DFT results

With r2SCAN+rVV10, we obtain for C10H14FN5O5 in P21 an average net Bader charge per C atom of 0.91 e, an average net Bader charge per H atom of 0.30 e, an average net Bader charge per O atom of -1.22 e, an average net Bader charge per N atom of -1.31 e and an average net Bader charge per F atom of -0.67 e.

With DFT (r2SCAN), we obtain for cubic Fe1 Hf1 Ir1 Sn1 in F-43m an average net Bader charge per Hf atom of 1.60 e, an average net Bader charge per Fe atom of -0.17 e, an average net Bader charge per Ir atom of -1.73 e and an average net Bader charge per Sn atom of 0.30 e.

With DFT (r2SCAN), we obtain for orthorhombic Y3CmV4O16 in C222 an average net Bader charge per Y atom of 2.32 e, a mean net atomic charge of curium from Bader analysis of 2.23 e, an average net Bader charge per V atom of 2.27 e and an average net Bader charge per O atom of -1.14 e.

With r2SCAN+rVV10, we obtain for triclinic C14H28CdN2O12S2 in P-1 an average net Bader charge per N atom of -1.16 e, an average net Bader charge per H atom of 0.32 e, an average net Bader charge per Cd atom of 1.46 e, an average net Bader charge per C atom of 0.01 e, an average net Bader charge per O atom of -1.37 e and an average net Bader charge per S atom of 4.06 e.

Calculations on orthorhombic In3 Te1 in Pmmn with r2SCAN+rVV10 yield an average net Bader charge per In atom of 0.25 e and an average net Bader charge per Te atom of -0.74 e.

Calculations on Li3LuS3 in R-3 with DFT (r2SCAN) yield an average net Bader charge per Li atom of 0.88 e, an average net Bader charge per Lu atom of 2.00 e and an average net Bader charge per S atom of -1.55 e.

Calculations on CrNpOS2 in C2/m with DFT (r2SCAN) yield an average net Bader charge per Cr atom of 1.46 e, an average net Bader charge per Np atom of 2.04 e, an average net Bader charge per O atom of -1.31 e and an average net Bader charge per S atom of -1.10 e.

With r2SCAN+rVV10, we obtain for monoclinic C12H14CaN4O8 in C2/c an average net Bader charge per Ca atom of 1.64 e, an average net Bader charge per C atom of 0.25 e, an average net Bader charge per O atom of -0.74 e, an average net Bader charge per N atom of -0.24 e and an average net Bader charge per H atom of 0.16 e.